Computed values

RuF on the Al-terminated (100) surface of RuAl / rev-vdW-DF2 (remark: some starts fell apart, so it may be short-lived) / closest Ru(ads)–Al(surf) contact: 2.47 Å / shortest bond from adsorbate Ru to surface Ru: 3.07 Å / intramolecular Ru–F bond length of the adsorbed species: 1.90 Å
an O vacancy near the interface of amorphous SiO2 on amorphous InGaZnO4, 3.0 Å into the amorphous SiO2 from interface 2, at a site bonded to 2 Si / HISS (remark: one site in one model; one charge is only metastable; not converged with the cell's size; the same calculation in HSE06 missed its lab check) / (+2/+1) charge transition level above the a-InGaZnO<sub>4</sub> VBM: 6.59 eV / (+2/0) charge transition level above the a-InGaZnO<sub>4</sub> VBM: 4.87 eV
clean (110) surface of molybdenum, F atom (bonded to 2 Mo of the surface) of the adsorbed product of the step WF5* → WF4* + F* (earlier: WF6 dissociates at its bond to F), coverage 0.89 per nm² / RPBE ΔSCF on r2SCAN+rVV10 geometries (remark: not checked against measurements; the product may have lower forms) / F 1s core-level shift (CLS) from F bound to W in gas-phase WF<sub>6</sub> after conversion to the vacuum scale by adding the adsorbate-free surface's work function: -4.56 eV
orthorhombic Hf0.5Zr0.5O2 between W(001) electrodes with 6.0 more O per nm², O atom (bonded to 2 Hf at 2.06 to 2.18 Å and 1 W at 2.09 Å; 2.0 Å from the defect's centre; 2.1 Å into the orthorhombic Hf0.5Zr0.5O2 from the electrode's outer plane that the polarization points away from) at an O vacancy (3.9 Å into the orthorhombic Hf0.5Zr0.5O2 from the electrode's outer plane that the polarization points away from) in a stack / PBEsol ΔSCF on r2SCAN geometries (remark: atoms' shifts narrowly missed their lab check; one small model of the interface; the stack has a lower, rebuilt form; includes a wider rearrangement of the stack) / O 1s binding energy shift with respect to the same atom without the defect: 0.34 eV / contribution of initial-state effects to the oxygen 1s XPS shift compared with the same atom without the defect: -0.01 eV / final-state (screening) contribution to the O 1s binding energy shift relative to the same atom in the defect-free structure: 0.35 eV
m-HfO<sub>2</sub>, F–C defect pair (FO–CO), charge 0, spin 1/2, on the O site with 4 Hf at a mean 2.20 Å and the O site with 3 Hf at a mean 2.08 Å, about C1 symmetry, nucleus: O with 4 Hf at 2.13 to 2.27 Å, 2.75 Å from the atom with the most spin / r2SCAN on HSE06 geometries (remark: this charge is never the stable one) / Voronoi spin population of the atom: 0.039 electrons
α-Al<sub>2</sub>O<sub>3</sub> (space group R-3c), Be on the Al site (BeAl), charge +3, Be relaxed off the site, no free-carrier scattering, 1e20 defects/cm³ / HSE06 (partly with r2SCAN force constants) + T-matrix and Boltzmann transport (remark: the same calculation in r2SCAN missed its lab check on dopants that give free carriers; the defect's scattering is probably a little low) / ⟨τ<sub>ph</sub>-def⁻¹⟩ at 2 THz (IFC perturbation only): 1.8 ns⁻¹ / ⟨τ<sub>ph</sub>-def⁻¹⟩ at 3 THz (IFC perturbation only): 9.7 ns⁻¹ / ⟨τ<sub>ph</sub>-def⁻¹⟩ at 4 THz (IFC perturbation only): 47 ns⁻¹ / ⟨τ<sub>ph</sub>-def⁻¹⟩ at 6 THz (IFC perturbation only): 160 ns⁻¹ / ⟨τ<sub>ph</sub>-def⁻¹⟩ at 8 THz (IFC perturbation only): 220 ns⁻¹ / ⟨τ<sub>ph</sub>-def⁻¹⟩ at 12 THz (IFC perturbation only): 240 ns⁻¹
overlayer of (CH<sub>3</sub>)<sub>3</sub>CN on Si-terminated NbSi<sub>2</sub>(10-12), 1.53 nm² cell / rev-vdW-DF2 / Φ(θ = 0.7 nm⁻²): 4.57 eV / mean atoms-in-molecules (Bader) net charge per adsorbate at 0.7 per square nanometre: -1.28 e / Φ(θ = 1.3 nm⁻²): 4.19 eV / mean atoms-in-molecules (Bader) net charge per adsorbate at 1.3 per square nanometre: -1.30 e / Φ(θ = 2.0 nm⁻²): 3.87 eV / mean atoms-in-molecules (Bader) net charge per adsorbate at 2.0 per square nanometre: -1.36 e
low-density amorphous InGaZnO<sub>4</sub> (5.24 g/cm³), Zn atom (bonded to 4 O; 3.65 Å from the defect) at an O vacancy (charge +2; the missing O was bonded to 1 In, 1 Ga and 2 Zn; nearest metals In at 2.3 Å, Zn at 2.4 Å, Zn at 2.5 Å, Ga at 2.8 Å and Zn at 3.4 Å) / r2SCAN (remark: not checked against measurements; a learned potential made the glass; without the cell's charged background, about 0.2 eV higher per unit of positive charge; with the core hole its sign may differ) / initial-state Zn 1s core-level binding energy shift relative to the Zn average in the defect-free film: 0.64 eV / initial-state contribution to the Zn 1s binding energy shift, referenced to the same atom with no defect present: 0.34 eV
gas-phase reaction Al(N(CH3)2)2(dmap) → Al(CH3NCH2CH(CH3)O)(N(CH3)2)2 + CH3, dmap: 1-dimethylamino-2-propoxide / a collision-limit estimate on r2SCAN-D4//PBE0-D3(BJ) with Lindemann falloff (remark: not checked against measurements) / log10 of the upper limit to the rate constant in s⁻¹ at 300 °C in 100 Pa of N<sub>2</sub>: -3.4
free pair of neutral zirconium and thallium atoms, lowest electronic state found, relative to the separate atoms / scalar-relativistic r2SCAN (remark: not checked against measurements; r2SCAN's free Zr atom has a configuration that isn't the lowest in CCSD(T); lacks spin-orbit coupling, which matters here) / two-body interaction energy at 1.8 Å separation: 11.37 eV / two-body interaction energy at 2 Å separation: 4.602 eV / two-body interaction energy at 2.2 Å separation: 1.053 eV / two-body interaction energy at 2.4 Å separation: -0.685 eV / two-body interaction energy at 2.6 Å separation: -1.403 eV
threefold-coordinated Si atom with one dangling bond and three O neighbours, near the interface between SiO<sub>2</sub> and Si<sub>0.5</sub>Ge<sub>0.5</sub>(001) strained to the Si lattice, 3.6 Å into the amorphous SiO2 from interface 2, total charge 0, reaction: Si• + H2O → Si-OH + H / HISS (remark: one path at one site in one model; an end point may not be fully relaxed; more than one step, with one saddle converged; not checked against measurements) / energy at the top of the minimum-energy path relative to the unreacted neutral dangling bond and isolated H<sub>2</sub>O: 0.38 eV
Dy-doped polar orthorhombic Hf<sub>0.5</sub>Zr<sub>0.5</sub>O<sub>2</sub> (Pca2₁) with Dy on 12.5% of cation sites and charge-compensating vacancies on 3.12% of O sites, stress-free, one quasi-random Hf14Zr14Dy4O62 cell / LDA (remark: not checked against measurements) / lattice constant a: 5.199 Å / cell parameter b: 5.038 Å / unit-cell parameter c: 5.079 Å
free pair of neutral nickel and barium atoms, lowest electronic state found, positive if the Ba end is positive / scalar-relativistic r2SCAN / permanent dipole moment (PDM) at R = 1.3 Å: 5.31 D / permanent dipole moment (PDM) at R = 1.4 Å: 5.39 D / permanent dipole moment (PDM) at R = 1.5 Å: 5.39 D / permanent dipole moment (PDM) at R = 1.6 Å: 5.37 D / permanent dipole moment (PDM) at R = 1.8 Å: 5.41 D / permanent dipole moment (PDM) at R = 2 Å: 5.60 D
Pt⁺ + O + 2e⁻ channel of gas-phase PtO electron ionization / PBE0-D3(BJ)//ωB97X-D3(BJ) (remark: not checked against measurements; includes a large, rough spin-orbit shift) / 0 K thermochemical threshold energy: 12.90 eV
10-cation-layer free-standing (11-20) slab of hexagonal wurtzite AlN (P63mc), with 1 H2O taken up on each face per 27 Å² cell / r2SCAN+rVV10 (remark: not checked against measurements) / projection of the mid-slab polar displacement onto its bulk direction, normalized by the bulk magnitude: 100 % / magnitude of the in-plane cation–anion polar displacement at the film center: 0.587 Å / mid-film cation–anion polar displacement (out-of-plane magnitude): 0.000 Å
α-quartz SiO2 (space group P3221), C on Si's site next to a vacancy of O, charge -2 / r2SCAN / Bader effective charge of an individual O atom at a distance of 3.0 Å from the defect center: -1.63 e / Bader effective charge of an individual O atom at a distance of 3.1 Å from the defect center: -1.62 e / Bader effective charge of an individual Si atom at a distance of 3.1 Å from the defect center: 3.23 e / Bader effective charge of an individual O atom at a distance of 3.4 Å from the defect center: -1.62 e / Bader effective charge of an individual O atom at a distance of 3.7 Å from the defect center: -1.61 e / Bader effective charge of an individual Si atom at a distance of 3.8 Å from the defect center: 3.17 e
orthorhombic BaCu<sub>2</sub>P<sub>4</sub> (space group Fddd), r2SCAN structure, axes a < b < c / HSE06 (remark: its Fermi surface is small, so slight doping could change this greatly) / ⟨v<sub>F</sub>⟩: 3.47 ×10⁵ m/s
3C-SiC, In on the Si site (InSi), charge -1 / r2SCAN / isotropic on-site force constant of In: 20.6 eV/Å²
Ge, substitutional Y dopant (YGe), charge -1, Y relaxed off the site / PBEsol (partly with r2SCAN force constants) + T-matrix (remark: not checked against measurements; from a small supercell, whose images affect the defect strongly; the host's gap nearly or wholly closes in this functional; rough, as an atom is too loosely held to be harmonic; rough, as it relaxed to another structure than r2SCAN's; that move may be an artifact of one k-point; rough, as its distortion may be an artifact of one k-point) / phonon frequency at the scattering resonance: 0.85 THz
an isolated pair of neutral Nb and Pd atoms, lowest electronic state found, head-on collision, by centre-of-mass energy / scalar-relativistic PBE0 (remark: not checked against measurements) / distance of closest approach at 1 eV: 1.814 Å / distance of closest approach at 3 eV: 1.726 Å / distance of closest approach at 10 eV: 1.565 Å / distance of closest approach at 30 eV: 1.372 Å / distance of closest approach at 100 eV: 1.132 Å / distance of closest approach at 300 eV: 0.911 Å
gas-phase reaction TiMe → Ti + Me / a collision-limit estimate on r2SCAN-D4//PBE0-D3(BJ) (remark: not checked against measurements; a ground state's spin is unsure) / log10 of an upper bound on the high-pressure rate constant in s⁻¹ at 200 °C: -13.2 / log10 of an upper bound on the high-pressure rate constant in s⁻¹ at 300 °C: -8.2 / log10 of an upper bound on the high-pressure rate constant in s⁻¹ at 400 °C: -4.6
a-InGaZnO (In:Ga:Zn = 5:1:6), In atom (bonded to 6 O; 3.91 Å from the defect) at interstitial H (charge +1; as a hydroxyl; nearest metals Zn at 2.6 Å, Zn at 2.6 Å, In at 2.6 Å, Zn at 2.8 Å and Zn at 2.8 Å) / r2SCAN (remark: not checked against measurements; a learned potential made the glass; includes a lasting rearrangement of the glass; without the cell's charged background, about 0.2 eV higher per unit of positive charge; with the core hole its sign may differ) / initial-state In 1s core-level binding energy shift relative to the In average in the defect-free film: 0.20 eV / initial-state contribution to the In 1s binding energy shift, referenced to the same atom with no defect present: -0.03 eV
I2 adsorbed on Si-terminated t-MoSi<sub>2</sub>(112) / detailed balance with unit sticking on RPBE//rev-vdW-DF2 (remark: the same calculation in rev-vdW-DF2 missed its lab check on binding energies) / desorption rate constant at 200 °C, log10(k/s⁻¹): 7.6 / desorption rate constant at 300 °C, log10(k/s⁻¹): 8.9 / desorption rate constant at 400 °C, log10(k/s⁻¹): 9.8
gaseous AlMe2(CH2Ph), name: (benzyl)dimethylaluminium / B2GP-PLYP-D3(BJ)//ωB97X-D3(BJ) (remark: not checked against measurements) / EA_ad: 0.18 eV / anion VDE: 0.90 eV
decomposition of adsorbed CHC to adsorbed CH and adsorbed atomic carbon on Si-terminated CoSi<sub>2</sub>(111) / RPBE//rev-vdW-DF2 / activation barrier relative to the adsorbed reactant: 1.89 eV
the gas-phase dissociative electron attachment e⁻ + SiEt2Cl → SiEt2 + Cl⁻ / B2GP-PLYP-D3(BJ)//ωB97X-D3(BJ) (remark: not checked against measurements) / 0 K thermochemical threshold energy: 0.33 eV
aqueous conversion of [Ce(H3SiO4)(H2O)7]²⁺ (dodecahedral, doublet, ligand bound by 1 O, protonated at O ×3) to [Ce(H3SiO4)(H2O)6]²⁺ (capped trigonal prismatic, doublet, ligand bound by 1 O, protonated at O ×3), balanced by liquid water; ligand, in any protonation state: silicate / r2SCAN-D4/SMD//B3LYP-D4 with no outer waters (remark: not checked against measurements; Ce's f orbital was held fixed, which can move it by several kJ/mol) / standard free energy change ΔG° at 25 °C: 10.3 kJ/mol
hfac adsorbed on Ir(111), hfac: hexafluoroacetylacetonate / rev-vdW-DF2 / net charge of the adsorbed species by Bader analysis: -1.08 e / ΔWF on adsorption, 1.61 nm² per adsorbate: 0.20 eV / highest harmonic vibrational frequency of the adsorbate: 3031 cm^-1
the gas-phase silylation Nb((CH3)3CN)(N(CH3)2)3 + Si2H6 → Nb((CH3)3CN)(N(CH3)2)2(SiH3) + SiH3N(CH3)2 / transition-state theory with Eckart tunneling on r2SCAN-D4//ωB97X-D3(BJ) (remark: not checked against measurements) / log10 k<sub>HPL</sub> at 100 °C (k in cm³/molecule/s): -23.9 / log10 k<sub>HPL</sub> at 200 °C (k in cm³/molecule/s): -22.2 / log10 k<sub>HPL</sub> at 300 °C (k in cm³/molecule/s): -21.1 / log10 k<sub>HPL</sub> at 400 °C (k in cm³/molecule/s): -20.3
the reactant complex of the gas-phase ligand exchange RhCl(CO)2 + SiH2I2 → RhI(CO)2 + SiH2ClI, singlet / ωB97X-D3(BJ) / molar entropy at 298 K and 1 bar referenced to the isolated reactants: -178.1 J/(mol K) / Σq_Hirshfeld (atoms of reactant 1): -0.12 e
gas-phase dissociation TiF4(thf)⁻ → TiF3(thf) + F⁻, thf: tetrahydrofuran / ωB97M-V//ωB97X-D3(BJ) (remark: not checked against measurements) / D(0 K): 3.24 eV
tetragonal CuAl<sub>2</sub> (space group I4/mcm), interstitial F (F<sub>i</sub>), under 1 bar each of HF and H2, if no compound forms / r2SCAN+rVV10 on rescaled r2SCAN geometries (remark: not checked against measurements; beyond the dilute limit, so only a formal value) / log₁₀ c<sub>eq</sub> (dissolved F atoms per host atom, T = 100 °C): 1.2 / log₁₀ c<sub>eq</sub> (dissolved F atoms per host atom, T = 400 °C): -1.5